Calculated properties

[r²SCAN+rVV10+SOC] PbYAgS2Se (Cmcm): formation energy = -1.18 eV per atom
[r2SCAN] Fr2Tl3InCl6 (Amm2, orthorhombic): formation energy = -1.44 eV per atom
[LDA] TaTe2H (R3m, rhombohedral): formation energy = -0.50 eV per atom
[PET-OMat-S (machine-learned potential)] Mg4ZnSe5 (I-4m2, tetragonal): formation energy = -1.14 eV per atom
[r²SCAN+SOC] MoIrGeSi (Cmmm, orthorhombic) (remark: doubtful: it includes the strain energy of another functional's geometry): formation energy = -0.15 eV per atom
[PBEsol] AuAlSe2 (R-3m, rhombohedral): formation energy = -0.49 eV per atom
[TM] LaWN2 (P4/mmm, tetragonal): formation energy = -1.09 eV per atom
[LDA] half-Heusler NaZnSb (F-43m): formation energy = -0.27 eV per atom
[PBEsol] NiAg2Cu3 (P2/m, monoclinic): formation energy = 0.13 eV per atom
[LDA] HfRePtSe6 (P3m1, trigonal) (remark: doubtful: it includes the strain energy of another functional's geometry): formation energy = -0.52 eV per atom
[LDA] HfPtAgCu (I-4m2, tetragonal) (remark: doubtful: it includes the strain energy of another functional's geometry): formation energy = -0.43 eV per atom
[SCAN] La3Sb2Se (P-3m1, trigonal): formation energy = -1.70 eV per atom
[r2SCAN] ZrAuCuSn (F-43m, cubic): formation energy = -0.20 eV per atom
[PET-OMAD-S (machine-learned potential)] VNb2N3 (Cm, monoclinic): formation energy = -1.32 eV per atom
[LDA] Mg2PtPd (P4/mmm, tetragonal) (remark: doubtful: it includes the strain energy of another functional's geometry): formation energy = -0.78 eV per atom
[LDA] YSc5AlN7 (R3m, rhombohedral) (remark: doubtful: it includes the strain energy of another functional's geometry): formation energy = -2.18 eV per atom
[SevenNet-0 (machine-learned potential)] Nb2AlC (R3m): formation energy = -0.55 eV per atom
[r2SCAN] Zn3Pt6CoNi2 (C2/m): formation energy = -0.38 eV per atom
[rev-vdW-DF2] MnFeCo2Ni8 (Fmm2) (remark: doubtful: it includes the strain energy of another functional's geometry): formation energy = -0.01 eV per atom
[SCAN+rVV10] ScZn3InO6 (R3m) (remark: doubtful: it includes the strain energy of another functional's geometry): formation energy = -2.18 eV per atom
[PBEsol] Na2KAt3 (P-3m1, trigonal): formation energy = -1.28 eV per atom
[HSE06] BiAsOS2 (Ima2) (remark: doubtful: it includes the strain energy of another functional's geometry): formation energy = -0.28 eV per atom
[LDA] AuCuHgSnS4 (I-4): formation energy = -0.31 eV per atom
[PBEsol] KRbIn2As2O (Cm): formation energy = -0.74 eV per atom